Computed values

formula, space group, theory, mass per unit volume [g/cc], mean NN distance [Å], lattice constant a [Å], unit-cell parameter b [Å], cell length c [Å], "⟨dNN⟩ (As site, 4-fold coordination) [Å]"
In2GaSb2As, Imm2, DFT (PBEsol), 5.617, 2.667, 4.413, 4.437, 18.66, 2.611